First-principles data

Hf2CuAl3 (space group #8) by r²SCAN => unscreened Drude plasma energy 3.46 eV, smallest principal value of unscreened ħω_p 2.63 eV, lowest plasmon excitation energy 16.70 eV, total solar absorptance of an opaque surface 47 %, visible transmittance T_vis at a film thickness of 10 nm 24 %, width of the hyperbolic region 0.00 eV
ScCmO4 (space group #123) by r²SCAN => unscreened Drude plasma energy 2.78 eV, smallest principal value of unscreened ħω_p 2.63 eV, lowest plasmon excitation energy 8.28 eV, total solar absorptance of an opaque surface 69 %, visible transmittance T_vis at a film thickness of 10 nm 64 %, width of the hyperbolic region 0.00 eV
Hf10Sn7 (space group P-31m) by r²SCAN => unscreened Drude plasma energy 2.40 eV, smallest principal value of unscreened ħω_p 1.83 eV, lowest plasmon excitation energy 17.02 eV, total solar absorptance of an opaque surface 48 %, visible transmittance T_vis at a film thickness of 10 nm 28 %, width of the hyperbolic region 0.00 eV
La2NiAs (space group #63) by r2SCAN+rVV10 => unscreened Drude plasma energy 2.62 eV, smallest principal value of unscreened ħω_p 1.00 eV, lowest plasmon excitation energy 10.98 eV, total solar absorptance of an opaque surface 55 %, visible transmittance T_vis at a film thickness of 10 nm 36 %, width of the hyperbolic region 0.00 eV
Rh5Ir (space group #65) by r²SCAN => unscreened Drude plasma energy 8.80 eV, smallest principal value of unscreened ħω_p 8.21 eV, lowest plasmon excitation energy 9.15 eV, Q_LSP (−ε′/ε″) at 633 nm 1.1, total solar absorptance of an opaque surface 17 %, visible transmittance T_vis at a film thickness of 10 nm 9 %
Cu3PSe4 (space group P-43m) by r²SCAN => unscreened Drude plasma energy 1.97 eV, lowest plasmon excitation energy 17.34 eV, total solar absorptance of an opaque surface 67 %, visible transmittance T_vis at a film thickness of 10 nm 42 %, mean interband ε″ (800–2500 nm) 9.4
ScHfRhGa (space group P4mm) by r²SCAN => unscreened Drude plasma energy 4.26 eV, smallest principal value of unscreened ħω_p 4.17 eV, lowest plasmon excitation energy 14.86 eV, total solar absorptance of an opaque surface 44 %, visible transmittance T_vis at a film thickness of 10 nm 25 %, width of the hyperbolic region 0.00 eV
Ni2RhIr2 (space group #164) by r²SCAN => unscreened Drude plasma energy 6.65 eV, smallest principal value of unscreened ħω_p 5.03 eV, Q_LSP (−ε′/ε″) at 633 nm 0.77, total solar absorptance of an opaque surface 22 %, visible transmittance T_vis at a film thickness of 10 nm 12 %, width of the hyperbolic region 0.00 eV
Ag4GaTe5 (space group I4/m) by r2SCAN+rVV10 => unscreened Drude plasma energy 4.58 eV, smallest principal value of unscreened ħω_p 4.38 eV, lowest plasmon excitation energy 15.00 eV, Q_LSP (−ε′/ε″) at 633 nm 0.15, total solar absorptance of an opaque surface 40 %, visible transmittance T_vis at a film thickness of 10 nm 44 %
Mg2PtAu (space group P4/mmm) by r²SCAN => unscreened Drude plasma energy 7.39 eV, smallest principal value of unscreened ħω_p 6.84 eV, lowest plasmon excitation energy 15.49 eV, Q_LSP (−ε′/ε″) at 633 nm 1.2, total solar absorptance of an opaque surface 20 %, visible transmittance T_vis at a film thickness of 10 nm 26 %
Hf5TaN6 (space group C2/m) by r²SCAN => unscreened Drude plasma energy 6.99 eV, smallest principal value of unscreened ħω_p 6.78 eV, lowest plasmon excitation energy 3.85 eV, photon-energy span of the clear window above the plasmon 0.00 eV, Q_LSP (−ε′/ε″) at 633 nm 3.9, total solar absorptance of an opaque surface 13 %
UPtGe (space group Imm2) by r²SCAN => unscreened Drude plasma energy 0.88 eV, smallest principal value of unscreened ħω_p 0.71 eV, lowest plasmon excitation energy 14.73 eV, total solar absorptance of an opaque surface 47 %, visible transmittance T_vis at a film thickness of 10 nm 22 %, width of the hyperbolic region 0.00 eV